Calculated properties

Formula & Space group & Functional & Remark & Formation energy from the elements [eV/atom] \\
\hline
sodium platinum palladium carbide (Na4PtPdC4) & P-3m1 & WC & doubtful: it includes the strain energy of another functional's geometry & 0.08 \\